| Compound | Case | Functional | Remark | Result |
|---|---|---|---|---|
| a-HfO2 slab with 6.7 surface OH per nm² | reaction O-H* + ZrCp(NMe2)3 → O-Zr(C5H5)(NMe2)2* + HNMe2 (ZrCp(NMe2)3 = (cyclopentadienyl)tris(dimethylamido)zirconium) at a full inhibitor layer of butanethiol (bound by BuSH + OH* → C4H9S* + H2O; 3.3 per nm²), 1.19 nm² surface unit cell, gas-phase pressure of 10 Pa | transition-state theory on optB88-vdW//r²SCAN+rVV10 | not checked against measurements; a surface atom is drawn up, over an unknown barrier; from a constrained structure, not a true saddle; one patch of a glass that a learned potential made; with estimated vibrations | log10(k/s⁻¹) from the adsorbed state at 250 °C -5.9 |
| non-crystalline SiO2 with an areal fluorine density of 4.1 atoms nm⁻² | reaction F* + Hf(MeCp)2Me(OMe) → Me* + Hf(MeCp)2F(OMe) (Hf(MeCp)2Me(OMe) = methoxo(methyl)bis(methylcyclopentadienyl)hafnium), 1.45 nm² surface unit cell, gas-phase pressure of 10 Pa | transition-state theory on rev-vdW-DF2//r²SCAN+rVV10 | this method missed its lab check on sticking probabilities; a lower path may exist; one patch of a glass that a learned potential made; the adsorbed molecule has a nearly broken bond; the slab has a lower form; with estimated vibrations | log10(k/s⁻¹) from the adsorbed state at 250 °C 1.9 |
| clean Ru(0001) surface | reaction Si(OH)(OtBu)3 → Si(OH)(OtBu)2* + OtBu* (Si(OH)(OtBu)3 = tris(tert-butoxy)(hydroxy)silane) at a full inhibitor layer of butanethiol (bound by BuSH → C4H9S* + ½ H2; 5.7 per nm²), 1.57 nm² surface unit cell, gas-phase pressure of 10 Pa | transition-state theory on optB88-vdW//r²SCAN+rVV10 | not checked against measurements; a surface atom is drawn up, over an unknown barrier; from a constrained structure, not a true saddle; with estimated vibrations | log10(k/s⁻¹) from the adsorbed state at 250 °C -55.9 |
| clean W(110) surface | reaction [C8H18O3P]H* + HfCp(NMe2)3 → [C8H18O3P]Hf(C5H5)(NMe2)2* + HNMe2 (HfCp(NMe2)3 = (cyclopentadienyl)tris(dimethylamido)hafnium) at a full inhibitor layer of octylphosphonic acid (bound by OctPO3H2 → PC8H18O3* + ½ H2; 5.4 per nm²), 1.48 nm² surface unit cell, gas-phase pressure of 10 Pa | transition-state theory on r²SCAN+rVV10 | not checked against measurements; from a constrained structure, not a true saddle; with estimated vibrations | log10(k/s⁻¹) from the adsorbed state at 250 °C -82.5 |
| bare Cu(111) | reaction [C4H9S]* + MoCl5 → Cl* + [C4H9S]MoCl4 at a full inhibitor layer of butanethiol (bound by BuSH → C4H9S* + ½ H2; 6.1 per nm²), less one molecule per cell,, 1.48 nm² cell, gas at 10 Pa | transition-state theory on optB88-vdW//r²SCAN+rVV10 | not checked against measurements; each molecule is taken to wait as the bound ion; from a constrained structure, not a true saddle; the adsorbed precursor is ionized, so this holds only at about one per cell; the top may be a constrained point on the way into the layer; with estimated vibrations | log10(k/s⁻¹) from the adsorbed state at 400 °C 7.4 |
| bare TiN(100) surface | reaction Mo(CO)6 → Mo(CO)5* + CO* at a full inhibitor layer of butanal (bound by butanal → C4H7O* + ½ H2; 5.6 per nm²), 1.78 nm² surface unit cell, gas-phase pressure of 10 Pa | transition-state theory on rev-vdW-DF2//r²SCAN+rVV10 | not checked against measurements; from a constrained structure, not a true saddle; with estimated vibrations | log10(k/s⁻¹) from the adsorbed state at 250 °C -10.8 |
| amorphous Si3N4 film surface with NH2 and NH site densities of 4.3 and 4.3 nm⁻², respectively | reaction [C2H3O2]* + MoCp2H2 → H* + [C2H3O2]MoH(C5H5)2 (MoCp2H2 = bis(cyclopentadienyl)dihydridomolybdenum) at a full inhibitor layer of acetic acid (bound by AcOH + NH2* → C2H3O2* + NH3; 4.3 per nm²), 1.16 nm² surface unit cell, gas-phase pressure of 10 Pa | transition-state theory on rev-vdW-DF2//r²SCAN+rVV10 | not checked against measurements; its edge-sharing tetrahedra may be unusually reactive; one patch of a glass that a learned potential made; the slab has a lower form; with estimated vibrations | log10(k/s⁻¹) from the adsorbed state at 250 °C -18.9 |
| native oxide of molybdenum, modeled as amorphous MoO3 with 4.1 OH per nm² | reaction O-H* + Ru(PhEt)(Et-chd) → O-Ru(Et-chd)(PhEt·H)* (Ru(PhEt)(Et-chd) = (1-ethyl-1,4-cyclohexadiene)(ethylbenzene)ruthenium), 1.46 nm² surface unit cell, gas-phase pressure of 10 Pa | transition-state theory on rev-vdW-DF2//r²SCAN+rVV10 | this method missed its lab check on sticking probabilities; a higher saddle may lie on the way; a lower path may exist; one patch of a glass that a learned potential made; with estimated vibrations | log10(k/s⁻¹) from the adsorbed state at 250 °C -2.7 |